First-principles data

- Ca2NiC2 [P-3m1], neutral C vacancy, 30-atom cell, from the pure elements: HSE06 hybrid DFT (remark: doubtful: it includes the strain energy of another functional's geometry) energy of formation 1.8 eV
- C5Ta2W3 [P-6m2], neutral carbon self-interstitial, 40-atom simulation cell, with respect to the elemental phases: r2SCAN meta-GGA energy of formation 0.1 eV
- Ti2Te3 [R-3], neutral Te-on-Ti antisite (7-fold site), 30-atom cell, Te-rich: MS0 (remark: doubtful: it includes the strain energy of another functional's geometry) energy of formation 1.8 eV
- TiCo4Al5 [P4/mmm], neutral Co-on-Ti antisite, 40-atom cell, from the pure elements: SevenNet-l3i5 (machine-learned potential) energy of formation 0.4 eV
- CSi5Sn2 [Pm], neutral tin-on-silicon antisite defect (site 4 of 5), 32-atom simulation cell, with respect to the elemental phases: optB88-vdW (remark: doubtful: it includes the strain energy of another functional's geometry) energy of formation -0.5 eV
- HfS2Se2V, neutral hafnium vacancy in a sheet, 36-atom simulation cell, with respect to the elemental phases: r2SCAN meta-GGA (remark: doubtful: it includes the strain energy of another functional's geometry) energy of formation 6.6 eV
- ScZrZn2 [P4/mmm], neutral Zn-on-Zr antisite, 32-atom cell, from the pure elements: PET-OMat-S (machine-learned potential) energy of formation 0.5 eV
- CGe5Si5Sn [Pmm2], neutral silicon vacancy (site 1 of 5), 48-atom simulation cell, with respect to the elemental phases: PET-MAD-S 1.6 (machine-learned potential) energy of formation 2.5 eV
- Rh3Ta4 [P6/mmm], neutral oxygen interstitial, 28-atom cell, Ta-rich growth conditions: MACE-MPA-0 (machine-learned potential) energy of formation -2.2 eV
- BaIrP [P213], neutral barium vacancy, 48-atom simulation cell, with respect to the elemental phases: DFT (PBEsol) energy of formation 3.6 eV
- Al5As5GaP [Pmm2], neutral arsenic vacancy (site 3 of 5), 24-atom simulation cell, with respect to the elemental phases: TPSS (remark: doubtful: it includes the strain energy of another functional's geometry) energy of formation 3.7 eV
- Hg3Zn4S7 [I-4m2], neutral Hg-on-Zn antisite (site 2 of 2), 28-atom cell, from the pure elements: DFT-LDA (remark: doubtful: it includes the strain energy of another functional's geometry) energy of formation 0.9 eV
- Fe2Nb2Y [I4/mmm], neutral iron vacancy, 25-atom simulation cell, with respect to the elemental phases: r2SCAN meta-GGA (remark: doubtful) energy of formation 1.1 eV
- C5Ti3Zr2 [R-3m], neutral carbon vacancy (site 3 of 3), 40-atom simulation cell, with respect to the elemental phases: DFT (PBEsol) energy of formation 0.9 eV
- RhSi2 [Cmce], neutral silicon self-interstitial, 48-atom cell, Si-rich growth conditions: r2SCAN meta-GGA (remark: doubtful) energy of formation 2.1 eV
- AuLaS2 [Pmma], neutral sulfur self-interstitial, 32-atom simulation cell, with respect to the elemental phases: DFT (PBEsol) energy of formation 0.4 eV
- Ga4NP2Sb [P3m1], neutral gallium vacancy (next to 3 P), 32-atom simulation cell, with respect to the elemental phases: MS-PBEl (remark: doubtful: it includes the strain energy of another functional's geometry) energy of formation 0.6 eV
- Ge4Si [I41/amd], neutral silicon vacancy, 50-atom cell, Si-rich growth conditions: r2SCAN meta-GGA (remark: doubtful) energy of formation 3.1 eV
- C5Sc8 [C2/m], neutral carbon vacancy (site 1 of 3), 26-atom cell, Sc-rich growth conditions: PET-OMat-S (machine-learned potential) energy of formation -0.8 eV
- AlGa4InSb6 [Pm], neutral gallium vacancy (site 2 of 4), 24-atom simulation cell, with respect to the elemental phases: HSE06 hybrid DFT (remark: doubtful: it includes the strain energy of another functional's geometry) energy of formation 3.0 eV
- Ca6S5 [C2/m], neutral S vacancy (site 2 of 3), 33-atom cell, S-rich: r2SCAN+D4 energy of formation 5.5 eV
- Pd6SbSc [P4/mmm], neutral antimony-on-scandium antisite defect, 32-atom simulation cell, with respect to the elemental phases: DFT (PBEsol) energy of formation 1.9 eV
- Ag2SiSnTe4 [Fmm2], neutral tellurium vacancy (site 1 of 2), 32-atom simulation cell, with respect to the elemental phases: DFT (PBEsol) energy of formation 0.9 eV
- CdMg6S8Zn [P4/mmm], neutral magnesium vacancy (site 2 of 3), 32-atom simulation cell, with respect to the elemental phases: DFT (PBEsol) energy of formation 5.1 eV